First-principles data

Ti2Sn (P6_3/mmc, no. 194), +1.5% uniaxial strain along [11-20] by DFT (r2SCAN) -> density of states within about 0.2 eV of the Fermi level 0.486 states/eV per atom, energy relative to the unstrained cell 2.259 meV/atom, uniaxial stress, positive in tension 2.612 GPa
Ti3TaTl2C2 (P3m1) by MS0 -> density of states within about 0.2 eV of the Fermi level 0.362 states/eV per atom
SrMnZnSb (P4/nmm, no. 129) by DFT (PBEsol) (remark: not the ground state) -> density of states within about 0.2 eV of the Fermi level 0.589 states/eV per atom, spin polarisation near the Fermi level -27.80 %, shear modulus (Hill average) 11.93 GPa, Young's modulus (Hill average) 32.99 GPa, elastic constant C11 63.41 GPa, elastic constant C12 40.41 GPa
V2NbB4 (Immm, no. 71), on the lattice of Zr2NbB4 by rev-vdW-DF2 -> density of states within about 0.2 eV of the Fermi level 0.547 states/eV per atom
U2Pt2Sn (P4/mbm, no. 127) by DFT (r2SCAN) -> density of states within about 0.2 eV of the Fermi level 1.038 states/eV per atom, spin polarisation near the Fermi level 47.28 %, largest spin moment on one atom 2.166 μB
Nb2AlC MAX phase, +2.4% uniaxial strain along [11-20] by DFT (r2SCAN) -> density of states within about 0.2 eV of the Fermi level 0.375 states/eV per atom, energy relative to the unstrained cell 6.606 meV/atom, uniaxial stress, positive in tension 5.759 GPa
Pt4Ni5 (I4/mmm), -0.8% biaxial strain in the (001) plane by DFT (r2SCAN) -> density of states within about 0.2 eV of the Fermi level 1.166 states/eV per atom, spin polarisation near the Fermi level -71.62 %, largest spin moment on one atom 0.919 μB
InGa3N3Sb (Cm, no. 8), +2.4% biaxial strain in the (001) plane by DFT (PBEsol) (remark: doubtful) -> density of states within about 0.2 eV of the Fermi level 0.162 states/eV per atom, energy relative to the unstrained cell 5.246 meV/atom
AlMnPd6 (P4/mmm) by DFT (PBEsol) -> density of states within about 0.2 eV of the Fermi level 0.850 states/eV per atom, spin polarisation near the Fermi level 2.28 %, shear modulus (Hill average) 62.23 GPa, Young's modulus (Hill average) 168.1 GPa, elastic constant C11 299.9 GPa, elastic constant C12 101.8 GPa
TaCoIrNi (Pmmm, no. 47) by vdW-DF-C09 -> density of states within about 0.2 eV of the Fermi level 0.659 states/eV per atom, mean Fermi velocity 2.776 10⁵ m/s, spin polarisation near the Fermi level -39.03 %, largest spin moment on one atom 0.480 μB
Ti2BN (Cmcm, no. 63), +3% uniaxial strain along [010] by DFT (r2SCAN) -> density of states within about 0.2 eV of the Fermi level 0.370 states/eV per atom, energy relative to the unstrained cell 8.305 meV/atom, uniaxial stress, positive in tension 8.599 GPa
BaPtIrGe2 (I-4m2, no. 119) by LAK -> density of states within about 0.2 eV of the Fermi level 0.380 states/eV per atom
CoPtNi2Si4 (I4mm, no. 107), on the lattice of CoPtNi2Al4 by HISS -> density of states within about 0.2 eV of the Fermi level 0.181 states/eV per atom
Pt2Au (Fd-3m, no. 227), on the lattice of Pt2Cu by hybrid DFT (HSE06) -> density of states within about 0.2 eV of the Fermi level 0.336 states/eV per atom
HfMoS2Te2 (P3m1, no. 156) by DFT (LDA) -> density of states within about 0.2 eV of the Fermi level 0.372 states/eV per atom
V3W5 (Im-3m, no. 229), -1.2% uniaxial strain along [111] by DFT (r2SCAN) -> density of states within about 0.2 eV of the Fermi level 0.557 states/eV per atom, uniaxial stress, positive in tension -3.665 GPa